| Formula | Symmetry | Theory | Remark | Result |
|---|---|---|---|---|
| Mg₃₀ZnCrO₃₂ | P4/mmm | r2SCAN+U shifted to the HSE06 gap | - | calculated offset of the absorption onset above the band gap 3.44 eV; E_onset (direct absorption, α = 10/μm) 6.98 eV; 589 nm absorption coefficient due to k-conserving transitions 0.00 per μm; photovoltaic efficiency limit of a 0.5 μm film from direct optical transitions 0.4 % |
| C₂₄H₂₄CuN₆O₈S₂ | P1̄ | r2SCAN+rVV10 shifted to the HSE06 gap | - | calculated offset of the absorption onset above the band gap 0.18 eV; E_onset (direct absorption, α = 10/μm) 2.59 eV; 589 nm absorption coefficient due to k-conserving transitions 0.00 per μm; photovoltaic efficiency limit of a 0.5 μm film from direct optical transitions 10.2 % |
| Ba₂SmMoO₆ | P1̄ | r2SCAN+U shifted to the HSE06 gap | 4f levels left out | calculated offset of the absorption onset above the band gap 1.83 eV; E_onset (direct absorption, α = 10/μm) 3.12 eV; 589 nm absorption coefficient due to k-conserving transitions 0.48 per μm; photovoltaic efficiency limit of a 0.5 μm film from direct optical transitions 11.5 % |
| CsBaRhO3 | C2/m | r2SCAN shifted to the HSE06 gap | - | calculated offset of the absorption onset above the band gap 0.74 eV; E_onset (direct absorption, α = 10/μm) 2.93 eV; 589 nm absorption coefficient due to k-conserving transitions 0.30 per μm; photovoltaic efficiency limit of a 0.5 μm film from direct optical transitions 11.3 % |
| Cs2MnSn3O8 | R3m | r2SCAN+U shifted to the HSE06 gap | - | calculated offset of the absorption onset above the band gap 2.11 eV; E_onset (direct absorption, α = 10/μm) 5.08 eV; 589 nm absorption coefficient due to k-conserving transitions 0.00 per μm; photovoltaic efficiency limit of a 0.5 μm film from direct optical transitions 2.7 % |
| BaCeNiS3 | Cmcm | r2SCAN shifted to the HSE06 gap | - | calculated offset of the absorption onset above the band gap 0.23 eV; E_onset (direct absorption, α = 10/μm) 1.26 eV; 589 nm absorption coefficient due to k-conserving transitions 24 per μm; photovoltaic efficiency limit of a 0.5 μm film from direct optical transitions 23.8 % |
| BaMg₂As₂ | Fddd | r2SCAN+rVV10 shifted to the HSE06 gap | - | calculated offset of the absorption onset above the band gap 0.25 eV; E_onset (direct absorption, α = 10/μm) 2.49 eV; 589 nm absorption coefficient due to k-conserving transitions 2.1 per μm; photovoltaic efficiency limit of a 0.5 μm film from direct optical transitions 23.7 % |
| SrBiS₂F | P4/nmm | r2SCAN+rVV10 shifted to the HSE06 gap | - | calculated offset of the absorption onset above the band gap 0.00 eV; E_onset (direct absorption, α = 10/μm) 1.79 eV; photovoltaic efficiency limit of a 0.5 μm film from direct optical transitions 33.1 % |